Simulation summary

| compound | method | remark | energy change on adsorbing an isolated atom on the surface (negative if bound) [eV] |
|---|---|---|---|
| Ni/TaC(100) (single adatom, bare surface) | r2SCAN+rVV10 | this method missed its lab check on metal adatoms | -3.404 |
| a single Cu adatom on Al(111) with Ta in a quarter of its top layer | GGA-PBEsol | the same calculation in r2SCAN+rVV10 missed its lab check on metal adatoms; the adatom is metastable, as it's lower once it enters or rearranges the surface; the added element's arrangement is assumed | -3.171 |
| isolated Fe adatom on clean β-Si3N4(0001) | HSE06+D3(BJ)//r2SCAN+rVV10 | the same calculation in r2SCAN+rVV10 missed its lab check on metal adatoms; the surface is metastable, as it has a lower form | -4.364 |
| single Ta adatom on the Pd(100) surface | GGA-PBEsol | the same calculation in r2SCAN+rVV10 missed its lab check on metal adatoms; the adatom is metastable, as it's lower once it enters or rearranges the surface | -9.374 |
| single Co adatom on monolayer h-BN under 1.5% of biaxial tension | r2SCAN+rVV10 | this method missed its lab check on metal adatoms | -0.807 |
| a single Co adatom on Cu(111) with Ni in a quarter of its top layer | r2SCAN+rVV10 | this method missed its lab check on metal adatoms; the added element's arrangement is assumed | -3.365 |
| Ta/ML-WSe2 (single adatom) at 1.5% biaxial tension | GGA-PBEsol | the same calculation in r2SCAN+rVV10 missed its lab check on metal adatoms; a closer site of lower spin may have been missed; the adatom is metastable, as it's lower once it enters or rearranges the surface | -2.424 |
| Ta/MgO(100) (single adatom, bare surface) | rev-vdW-DF2 | the same calculation in r2SCAN+rVV10 missed its lab check on metal adatoms; functionals disagree on its spin | -1.903 |